Computed values

Compound; Space group; System; Method; Surface energy [J/m²]
Pd2MnIn; Fm-3m; (211) surface; r²SCAN; 1.37